Computed values

clean (110)-oriented InP surface, N atom (bonded to 2 C and Si, and to In of the surface) of intact adsorbed SiMe3(NMe2), coverage 0.68 per nm²; r2SCAN ΔSCF on r2SCAN+rVV10 geometries (remark: not checked against measurements); core-level N 1s binding-energy shift (relative to N bonded to 2 C and Si in gaseous SiMe3(NMe2)) 0.44 eV; initial-state part of the N 1s shift (relative to N bonded to 2 C and Si in gaseous SiMe3(NMe2)) 2.42 eV; final-state (screening) part of the N 1s shift (relative to N bonded to 2 C and Si in gaseous SiMe3(NMe2)) -1.98 eV
hydroxylated α-cristobalite SiO2(101) (single silanols, 4.9 OH/nm²), N atom (in C9H17HfN2O3; bonded to 2 C and Hf; accepting an H bond from O; one of 2 alike) of the adsorbed product of the step O-Hf(C5H5)(NMe2)2* + O3 → O-Hf(NMe2)2(C5H5O3)* (earlier: HfCp(NMe2)3 binds at O-H and loses NMe2 as HNMe2), coverage 0.61 per nm²; r2SCAN ΔSCF on r2SCAN+rVV10 geometries (remark: not checked against measurements; the product may have lower forms); core-level N 1s binding-energy shift (relative to N bonded to 2 C and Hf in gaseous HfCp(NMe2)3, a mean over 3 such atoms) 0.61 eV; initial-state part of the N 1s shift (relative to N bonded to 2 C and Hf in gaseous HfCp(NMe2)3, a mean over 3 such atoms) 1.11 eV; final-state (screening) part of the N 1s shift (relative to N bonded to 2 C and Hf in gaseous HfCp(NMe2)3, a mean over 3 such atoms) -0.50 eV
hydroxylated (-111) surface of monoclinic ZrO2 with 4.5 bridging OH groups per nm², N atom (bonded to 2 C and Zr, and to Zr of the surface; one of 2 alike) of intact adsorbed Zr(NEtMe)4, coverage 0.75 per nm²; PBEsol ΔSCF on r2SCAN+rVV10 geometries (remark: not checked against measurements; a bond of the surface opens); core-level N 1s binding-energy shift (relative to N bonded to 2 C and Zr in gaseous Zr(NEtMe)4) -0.44 eV
slab of Al0.25Ga0.75N with Si3N4-covered polar faces, N atom (bonded to 2 Si at 1.66 to 1.71 Å with an angle of 151°; 2.8 Å from the defect's centre; 1.4 Å into the amorphous Si3N4 from the interface at the N face (000-1) of Al0.25Ga0.75N) at an N dangling bond (backed by two Ga and one Al) (charge -1; 0.7 Å into the Al0.25Ga0.75N from the interface at the N face (000-1) of Al0.25Ga0.75N) in a stack; r2SCAN ΔSCF on HSE06 geometries (remark: atoms' shifts narrowly missed their lab check; one small model of the interface; the defect has rebonded away from its first site); core-level N 1s binding-energy shift (relative to the same atom without the defect) -0.71 eV
OH-terminated m-HfO2(-111) (terminal OH: 2.3 nm⁻², bridging OH: 2.3 nm⁻²), N atom (in C12H29N3Ta; bonded to 2 C and Ta) of the adsorbed product of the step O-H* + Ta(NtBu)(NEt2)3 → O-Ta(NtBu)(NEt2)2* + HNEt2, coverage 0.76 per nm²; r2SCAN ΔSCF on r2SCAN+rVV10 geometries (remark: not checked against measurements; the product may have lower forms); core-level N 1s binding-energy shift (relative to N bonded to 2 C and Ta in gaseous Ta(NtBu)(NEt2)3) 0.18 eV; initial-state part of the N 1s shift (relative to N bonded to 2 C and Ta in gaseous Ta(NtBu)(NEt2)3) 1.14 eV; final-state (screening) part of the N 1s shift (relative to N bonded to 2 C and Ta in gaseous Ta(NtBu)(NEt2)3) -0.96 eV
TiO2(101) (anatase, clean surface), N atom (bonded to 2 H and C, and to Ti of the surface) of intact adsorbed aniline, coverage 0.86 per nm²; PBEsol ΔSCF on r2SCAN+rVV10 geometries (remark: not checked against measurements); core-level N 1s binding-energy shift (relative to N bonded to 2 H and C in gaseous aniline) 0.31 eV
Ru(0001), with a quarter layer of O in hcp hollows (2×2), N atom (bonded to 2 C and Si) of intact adsorbed SiH3(NEt2), coverage 0.99 per nm²; r2SCAN ΔSCF on r2SCAN+rVV10 geometries (remark: not checked against measurements; at best metastable, as a reacted form is lower; the hole is probably overscreened in this small cell); core-level N 1s binding-energy shift (relative to N bonded to 2 C and Si in gaseous SiH3(NEt2), after adding the adsorbate-free surface's work function) -0.61 eV; final-state (screening) part of the N 1s shift (relative to N bonded to 2 C and Si in gaseous SiH3(NEt2), after adding the adsorbate-free surface's work function) -1.90 eV
Si(100)-2×1 surface saturated with H–Si–Si–OH dimers, all oriented the same way within a row, N atom (in C3HCoNO4; bonded to H, O and Co, and to Si of the surface) of reacted Co(CO)3(NO) (turned into C3HCoNO4 (with H from the slab, on Si)), coverage 0.85 per nm²; HSE06 ΔSCF on r2SCAN+rVV10 geometries (remark: not checked against measurements; the surface is metastable, as it has a lower form; other products may be lower; less sure, as electrons probably drifted into a level that the hole pulls down); core-level N 1s binding-energy shift (relative to N bonded to O and Co in gaseous Co(CO)3(NO)) -3.98 eV
wurtzite GaN, (In_Ga–v_Ga) defect complex, charge -3, atom: N with 2 Ga at 1.84 Å and 1 In at 2.03 Å, 2.0 Å from the defect; PBEsol ΔSCF on r2SCAN geometries (remark: such values missed their lab check); core-level N 1s binding-energy shift (relative to the perfect crystal) -2.57 eV
clean (100)-oriented TiN surface, N atom (bonded to 2 C and Ta; N-C 1.44 Å, N-Ta 2.06 Å) of intact adsorbed Ta(NMe2)5, coverage 0.86 per nm²; PBEsol ΔSCF on r2SCAN+rVV10 geometries (remark: not checked against measurements; the hole is probably overscreened in this small cell; a charge-transfer final state, so the main line may lie higher); core-level N 1s binding-energy shift (relative to N bonded to 2 C and Ta in gaseous Ta(NMe2)5, a mean over 5 such atoms, after adding the adsorbate-free surface's work function) -1.66 eV
slab of GaN with Si3N4-covered polar faces, N atom (bonded to 2 Si at 1.73 to 1.77 Å and 1 Ga at 1.92 Å; 2.5 Å from the defect's centre; 1.2 Å into the amorphous Si3N4 from the interface at the Ga face (0001) of GaN) at an N vacancy (charge -1; 3.4 Å into the amorphous Si3N4 from the interface at the Ga face (0001) of GaN) in a stack; HSE06 ΔSCF (remark: atoms' shifts narrowly missed their lab check; one small model of the interface); core-level N 1s binding-energy shift (relative to the same atom without the defect) -0.38 eV
bare Cu(111), N atom (bonded to 2 C and Ti, and to Cu of the surface; one of 2 alike) of intact adsorbed Ti(NMe2)4, coverage 0.67 per nm²; r2SCAN ΔSCF on r2SCAN+rVV10 geometries (remark: not checked against measurements); core-level N 1s binding-energy shift (relative to N bonded to 2 C and Ti in gaseous Ti(NMe2)4, after adding the adsorbate-free surface's work function) 0.42 eV; initial-state part of the N 1s shift (relative to N bonded to 2 C and Ti in gaseous Ti(NMe2)4, after adding the adsorbate-free surface's work function) 2.55 eV; final-state (screening) part of the N 1s shift (relative to N bonded to 2 C and Ti in gaseous Ti(NMe2)4, after adding the adsorbate-free surface's work function) -2.13 eV
coherently strained Al0.25Ga0.75N on GaN(0001), N atom (bonded to 1 Al at 1.91 Å and 3 Ga at 1.94 to 1.96 Å; 3.2 Å from the defect's centre; 4.1 Å into the Al0.25Ga0.75N from the interface at the N face (000-1) of GaN) at an N vacancy (charge +1; 4.1 Å into the Al0.25Ga0.75N from the interface at the N face (000-1) of GaN) in a stack; r2SCAN ΔSCF on HSE06 geometries (remark: atoms' shifts narrowly missed their lab check; one small model of the interface; the alloy is an ordered stand-in; includes this model's interface dipole); core-level N 1s binding-energy shift (relative to the mean line inside the GaN without the defect) 0.32 eV
slab of Al0.25Ga0.75N with SiO2-covered polar faces, N atom (bonded to 1 Al at 1.81 Å and 3 Ga at 1.92 to 2.02 Å; 2.0 Å from the defect's centre; 1.5 Å into the Al0.25Ga0.75N from the interface at the metal face (0001) of Al0.25Ga0.75N) at a Ga dangling bond (backed by three N) (charge 0; spin moment 1 μB; 0.5 Å into the Al0.25Ga0.75N from the interface at the metal face (0001) of Al0.25Ga0.75N) in a stack; PBEsol ΔSCF on HSE06 geometries (remark: atoms' shifts narrowly missed their lab check; one small model of the interface; the mean of any spin-split line); core-level N 1s binding-energy shift (relative to the mean line inside the Al0.25Ga0.75N without the defect) -0.31 eV
clean (001)-oriented C54 TiSi2 surface, N atom (in C2H6N; bonded to 2 C, and to Ti of the surface) of reacted Ta(NMe2)5 (split into C8H24N4Ta (on Si and Ti) and C2H6N (on Ti)), coverage 0.64 per nm²; RPBE ΔSCF on r2SCAN+rVV10 geometries (remark: not checked against measurements; the thin slab distorts; the surface is metastable, as it has a lower form; other products may be lower); core-level N 1s binding-energy shift (relative to N bonded to 2 C and Ta in gaseous Ta(NMe2)5, a mean over 5 such atoms, after adding the adsorbate-free surface's work function) -1.52 eV
Si0.5Ge0.5(100)-(2×1), with one Cl on each dimer atom, N atom (in C8H24HfN4; bonded to 2 C and Hf; one of 3 alike) of reacted Hf(NMe2)4 (turned into C8H24ClHfN4 (with Cl from the slab, on Si)), coverage 0.82 per nm²; HSE06 ΔSCF on r2SCAN+rVV10 geometries (remark: not checked against measurements; one random arrangement of the alloy; other products may be lower); core-level N 1s binding-energy shift (relative to N bonded to 2 C and Hf in gaseous Hf(NMe2)4) -0.20 eV
uncovered (111) face of iridium, N atom (in C4H12N2Ti; bonded to 2 C and Ti) of the adsorbed product of the step Ti(NMe2)3* → Ti(NMe2)2* + NMe2* (earlier: Ti(NMe2)4 dissociates at its bond to NMe2), coverage 0.98 per nm²; RPBE ΔSCF on r2SCAN+rVV10 geometries (remark: not checked against measurements; the product may have lower forms); core-level N 1s binding-energy shift (relative to N bonded to 2 C and Ti in gaseous Ti(NMe2)4, after adding the adsorbate-free surface's work function) 0.22 eV
hydroxylated α-Al2O3(0001) (15.3 bridging OH/nm²), N atom (in a molecule with no bond to the surface; bonded to 2 C and Si; accepting an H bond from O; one of 2 alike) of intact adsorbed SiMe2(NMe2)2, coverage 0.73 per nm²; PBEsol ΔSCF on r2SCAN+rVV10 geometries (remark: not checked against measurements); core-level N 1s binding-energy shift (relative to N bonded to 2 C and Si in gaseous SiMe2(NMe2)2) -0.47 eV
2H-AlN, (Ga_Al–Zn_Al) defect complex, charge -1, atom: N with 2 Al at 1.84 Å, 1 Ga at 1.91 Å and 1 Zn at 2.01 Å, 1.9 Å from the defect; r2SCAN ΔSCF (remark: such values missed their lab check); core-level N 1s binding-energy shift (relative to the perfect crystal) -0.95 eV; initial-state part of the N 1s shift (relative to the perfect crystal) -0.68 eV; final-state (screening) part of the N 1s shift (relative to the perfect crystal) -0.27 eV
O(2×1)/Mo(110) with threefold-hollow adsorption at θ_O = 0.5, N atom (bonded to 2 C and Hf, and to Mo of the surface; one of 2 alike) of intact adsorbed HfCp(NMe2)3, coverage 0.89 per nm²; RPBE ΔSCF on r2SCAN+rVV10 geometries (remark: not checked against measurements; at best metastable, as a reacted form is lower); core-level N 1s binding-energy shift (relative to N bonded to 2 C and Hf in gaseous HfCp(NMe2)3, a mean over 3 such atoms, after adding the adsorbate-free surface's work function) 0.24 eV
distorted, bare (100) slab of cubic TaN, N atom (bonded to H, C and N, and to Ta of the surface) of intact adsorbed benzotriazole, coverage 0.65 per nm²; RPBE ΔSCF on r2SCAN+rVV10 geometries (remark: not checked against measurements; the thin slab distorts; the surface is metastable, as it has a lower form; the slab is probably too thin, so it may be 0.4 eV off); core-level N 1s binding-energy shift (relative to N bonded to H, C and N in gaseous benzotriazole, after adding the adsorbate-free surface's work function) -2.89 eV
Si4O5N2 on Si(001), N atom (bonded to 1 H at 1.03 Å and 3 Si at 1.79 to 1.90 Å; bonded to the added H; 0.5 Å into the amorphous Si4O5N2 from the interface) at a regular Si-Si bond with added 2 H (charge +2; 0.6 Å into the Si from the interface) in a stack; r2SCAN ΔSCF on HSE06 geometries (remark: atoms' shifts narrowly missed their lab check; one small model of the interface); core-level N 1s binding-energy shift (relative to the same atom without the defect) 2.88 eV
uncovered (111) face of nickel, N atom (in NH2; bonded to 2 H, and to 2 Ni of the surface) of the adsorbed product of the step NH3 → NH2* + H* (NH3 dissociates at a bond to H), coverage 1.20 per nm²; PBEsol ΔSCF on r2SCAN+rVV10 geometries (remark: not checked against measurements; the product may have lower forms); core-level N 1s binding-energy shift (relative to N bonded to 3 H in gaseous NH3, after adding the adsorbate-free surface's work function) -2.33 eV
beta-Si3N4, (Hf_Si–Mg_Si) defect complex, charge -2, atom: N with 1 Si at 1.62 Å, 1 Hf at 1.89 Å and 1 Mg at 1.93 Å, 1.9 Å from the defect; r2SCAN ΔSCF (remark: such values missed their lab check); core-level N 1s binding-energy shift (relative to the same site in the perfect crystal) -3.27 eV; core-level N 1s binding-energy shift (relative to the mean over N's sites in the perfect crystal) -3.58 eV; initial-state part of the N 1s shift (relative to the same site in the perfect crystal) -2.92 eV; final-state (screening) part of the N 1s shift (relative to the same site in the perfect crystal) -0.35 eV
SiO2 on Si3N4, N atom (bonded to 3 Si at 1.72 to 1.91 Å; 1.9 Å from the defect's centre; 5.0 Å into the amorphous Si3N4 from the other interface) at a Si dangling bond (backed by three N) (charge -1; 6.9 Å into the amorphous Si3N4 from the interface) in a stack; HSE06 ΔSCF (remark: atoms' shifts narrowly missed their lab check; one small model of the interface); core-level N 1s binding-energy shift (relative to the mean line inside the amorphous Si3N4 without the defect) -1.21 eV